First-principles data

We ran r2SCAN on ordered Sn0.25Ge0.25Si0.5 (I-42d, #122) and found that its formation enthalpy is 0.10 eV atom⁻¹.

When RuAs4 (P-1) is calculated with r2SCAN, the formation enthalpy is -0.24 eV atom⁻¹.

We ran isotropic Eliashberg theory in r²SCAN on Ti6Ru6AsP5 (P-62m, #189) (spin-orbit: if heavy) and found that its superconducting critical temperature T_c from the isotropic Eliashberg equations is 29.9 K.

When SnTa2MoSe3S3 (P-1) is calculated with HSE06, the theoretical band gap E_g is 0.89 eV.